First-principles data

Sc3AsTe3 in P2_1/m, monoclinic; r2SCAN+rVV10; enthalpy of formation -1.44 eV/atom
SrNbO4 in P-1, triclinic; r2SCAN+rVV10; enthalpy of formation -2.90 eV/atom
ZnGa3ON3 in P1, triclinic; r2SCAN; enthalpy of formation -0.87 eV/atom
La2Cu3Zn2 in Cmcm, orthorhombic; r2SCAN+rVV10; enthalpy of formation -0.23 eV/atom
Al2SbAs in I-42d, tetragonal; HSE06+D3; enthalpy of formation -0.35 eV/atom
ThSiTe in I4/mmm; r2SCAN+rVV10; enthalpy of formation -1.02 eV/atom
Ge2P2S6 in R-3, rhombohedral; r2SCAN+rVV10; enthalpy of formation -0.25 eV/atom
TlBa8Cr7F40 in P1, triclinic; r2SCAN+U; enthalpy of formation -3.53 eV/atom
Ta3GaC2 in P6_3/mmc, hexagonal; r2SCAN; enthalpy of formation -0.63 eV/atom
Mg3Pd3Au2 in Pmmm, orthorhombic; r2SCAN; enthalpy of formation -0.62 eV/atom
TiMnFe4 in F-43m, cubic; r2SCAN; enthalpy of formation -0.12 eV/atom
Sc4CuGa3 in R-3m, rhombohedral; r2SCAN; enthalpy of formation -0.56 eV/atom
strontium magnesium diphosphate (SrMgP2O7) in P2_1/c, monoclinic; r2SCAN; enthalpy of formation -2.90 eV/atom
Te2Se in P6_3mc, hexagonal; r2SCAN+D4; enthalpy of formation 0.04 eV/atom
Ta3ZnN in Cmcm, orthorhombic; r2SCAN; enthalpy of formation -0.62 eV/atom
AcMg6Au4 in P-6m2, hexagonal; r2SCAN; enthalpy of formation -0.61 eV/atom
LaNi4Zn8 in I4/mmm, tetragonal; r2SCAN; enthalpy of formation -0.27 eV/atom
Ba2GaAl in Cmcm, orthorhombic; r2SCAN; enthalpy of formation -0.34 eV/atom
bismuth scandium oxide (BiScO3) in R3c, rhombohedral; r2SCAN+rVV10; enthalpy of formation -2.61 eV/atom
Rb3AlO3 in C2/m, monoclinic; r2SCAN; enthalpy of formation -2.11 eV/atom
Al2SeO6 in P4_2/mnm, tetragonal; HSE06; enthalpy of formation -1.95 eV/atom
CdGa2Se2S2 in C2, monoclinic; r2SCAN+rVV10; enthalpy of formation -0.78 eV/atom
Ca2Mn3O8 in R-3m; r2SCAN; enthalpy of formation -2.48 eV/atom
Sr2Pb in Pnma, orthorhombic; r2SCAN+rVV10; enthalpy of formation -0.72 eV/atom